First-principles data

SevenNet-0 (machine-learned potential) run on Sn₂GePb (No. 187), (101̄0) in-plane biaxial strain of -0.8% finished: E_strained − E_unstrained = 0.425 meV/atom, average in-plane stress (σxx + σyy)/2 (tensile > 0) = -0.242 GPa
PET-MAD-S 1.6 (machine-learned potential) run on ordered Cd₀.₂Hg₀.₈Se₀.₆S₀.₂Te₀.₂ (No. 20), (010) in-plane biaxial strain of -1% finished: E_strained − E_unstrained = 0.708 meV/atom, average in-plane stress (σxx + σyy)/2 (tensile > 0) = -0.363 GPa
PET-OMat-S (machine-learned potential) run on CuGeSiP3 (Cm), -1.5% biaxial strain in the (100) plane finished: E_strained − E_unstrained = 4.785 meV/atom, average in-plane stress (σxx + σyy)/2 (tensile > 0) = -2.696 GPa
MEAM (force field) run on Mn₂Fe₉Co (No. 187), [0001] axis strained by -4.5%, remaining dimensions unchanged finished: E_strained − E_unstrained = 23.18 meV/atom, uniaxial stress (tension positive) = -14.81 GPa
Stillinger-Weber (force field) run on Cd₅Hg₂Te₇ (No. 160), (0001) in-plane biaxial strain of -1.5% finished: E_strained − E_unstrained = 3.761 meV/atom, average in-plane stress (σxx + σyy)/2 (tensile > 0) = -1.208 GPa
GFN1-xTB (tight binding) run on ordered Si₀.₁₂₅Ge₀.₈₇₅ (No. 115), -3% [001] uniaxial strain finished: E_strained − E_unstrained = 4.616 meV/atom, uniaxial stress (tension positive) = -1.986 GPa
r2SCAN+rVV10 run on cubic double perovskite strontium aluminum niobate, +2.25% equibiaxial strain in (111), other strain components zero finished: E_strained − E_unstrained = 16.28 meV/atom, average in-plane stress (σxx + σyy)/2 (tensile > 0) = 9.412 GPa
PBEsol run on Ga2STe2 (Imm2), -1.5% biaxial strain in the (100) plane finished: E_strained − E_unstrained = 3.490 meV/atom, average in-plane stress (σxx + σyy)/2 (tensile > 0) = -1.244 GPa
MACE-MPA-0+D3(BJ) (machine-learned potential) run on InAlWO₆ (No. 163), (112̄0) in-plane biaxial strain of +2.4% finished: E_strained − E_unstrained = 10.69 meV/atom, average in-plane stress (σxx + σyy)/2 (tensile > 0) = 6.162 GPa
MACE-MPA-0 (machine-learned potential) run on BaCaMnCoO₅ (No. 139), +2% [001] uniaxial strain finished: E_strained − E_unstrained = 1.965 meV/atom, uniaxial stress (tension positive) = 2.397 GPa
PET-OMat-S (machine-learned potential) run on Fe₆InSb (No. 123), (001) in-plane biaxial strain of +3.6% finished: E_strained − E_unstrained = 10.73 meV/atom, average in-plane stress (σxx + σyy)/2 (tensile > 0) = 2.553 GPa
SevenNet-l3i5 (machine-learned potential) run on orthorhombic barium titanium oxide, applied [001]–[010] shear of +5.4% finished: E_strained − E_unstrained = 2.016 meV/atom, σ_shear = 0.893 GPa
PBEsol run on Cs₄RbCuSb₂ (No. 166), -1% [11̄00] uniaxial strain finished: E_strained − E_unstrained = 0.152 meV/atom, uniaxial stress (tension positive) = -0.102 GPa
GFN1-xTB (tight binding) run on BC8 elemental silicon, -3% [110] uniaxial strain finished: E_strained − E_unstrained = 6.112 meV/atom, uniaxial stress (tension positive) = -3.192 GPa
PBEsol run on ordered Cd₀.₄Hg₀.₆S₀.₄Se₀.₆ (No. 8), (100) in-plane biaxial strain of -1.2% finished: E_strained − E_unstrained = 1.875 meV/atom, average in-plane stress (σxx + σyy)/2 (tensile > 0) = -0.856 GPa
PET-OMAD-S (machine-learned potential) run on NbWC₂ (No. 25), [100] axis strained by +3%, remaining dimensions unchanged finished: E_strained − E_unstrained = 19.80 meV/atom, uniaxial stress (tension positive) = 19.11 GPa
LDA run on gallium monosulfide (No. 166), +2.4% [112̄0] uniaxial strain finished: E_strained − E_unstrained = 3.578 meV/atom, uniaxial stress (tension positive) = 2.303 GPa, harmonic average of the effective mass of holes over crystal directions = 0.328 mₑ
PBEsol run on cubic Hf3N4 (I-43d), +1.5% biaxial strain in the (110) plane finished: E_strained − E_unstrained = 6.813 meV/atom, average in-plane stress (σxx + σyy)/2 (tensile > 0) = 6.619 GPa
PET-MAD-S 1.6 (machine-learned potential) run on In₆P₄AsSb (No. 156), (0001) in-plane biaxial strain of -1% finished: E_strained − E_unstrained = 2.091 meV/atom, average in-plane stress (σxx + σyy)/2 (tensile > 0) = -1.232 GPa
SevenNet-l3i5 (machine-learned potential) run on TiCo4Pt (F-43m), -1.5% biaxial strain in the (111) plane, other dimensions held finished: E_strained − E_unstrained = 3.300 meV/atom, average in-plane stress (σxx + σyy)/2 (tensile > 0) = -5.840 GPa
SevenNet-l3i5 (machine-learned potential) run on Ti₄Mn₃Pd (No. 123), -0.8% [110] uniaxial strain finished: E_strained − E_unstrained = 0.422 meV/atom, uniaxial stress (tension positive) = -1.209 GPa
PBEsol run on CuIn₂Bi (No. 160), (0001) in-plane biaxial strain of +1.2% (remark: doubtful) finished: E_strained − E_unstrained = 1.815 meV/atom
EDIP (force field) run on 4H-SiC (P63mc), +3% shear strain between [1-100] and [11-20] finished: E_strained − E_unstrained = 4.459 meV/atom, σ_shear = 4.552 GPa
MACE-MPA-0 (machine-learned potential) run on CoGaAl (P42/mmc), +2% uniaxial strain along [001] finished: E_strained − E_unstrained = 4.589 meV/atom, uniaxial stress (tension positive) = 4.843 GPa
MACE-MPA-0 (machine-learned potential) run on rh-indium sesquioxide, applied [0001]–[11̄00] shear of +1.5% finished: E_strained − E_unstrained = 0.557 meV/atom, σ_shear = 0.897 GPa
PBEsol run on In5PAs4 (Imm2), +0.75% biaxial strain in the (100) plane finished: E_strained − E_unstrained = 0.851 meV/atom, average in-plane stress (σxx + σyy)/2 (tensile > 0) = 0.841 GPa
MACE-MPA-0 (machine-learned potential) run on FeCo₃Ni₄ (No. 71), (100) in-plane biaxial strain of +1.6% finished: E_strained − E_unstrained = 3.922 meV/atom, average in-plane stress (σxx + σyy)/2 (tensile > 0) = 3.394 GPa
PET-MAD-S 1.6 (machine-learned potential) run on Pd₄Ag₅ (No. 71), +3% equibiaxial strain in (100), other strain components zero finished: E_strained − E_unstrained = 20.42 meV/atom, average in-plane stress (σxx + σyy)/2 (tensile > 0) = 6.234 GPa
SG4 run on Y₂Cu₂In (No. 127), +2.4% [110] uniaxial strain (remark: doubtful) finished: E_strained − E_unstrained = 2.790 meV/atom
rev-vdW-DF2 run on TeAs₂ (No. 164), [11̄00] axis strained by +1.5%, remaining dimensions unchanged finished: E_strained − E_unstrained = 1.735 meV/atom, uniaxial stress (tension positive) = 1.558 GPa
PBEsol run on scheelite lutetium vanadate, (001) in-plane biaxial strain of +0.8% finished: E_strained − E_unstrained = 1.181 meV/atom, average in-plane stress (σxx + σyy)/2 (tensile > 0) = 2.339 GPa
MACE-MPA-0+D3(BJ) (machine-learned potential) run on O1-NiO2 (P-3m1), +1.12% shear strain between [11-20] and [1-100] finished: E_strained − E_unstrained = 0.234 meV/atom, σ_shear = 0.621 GPa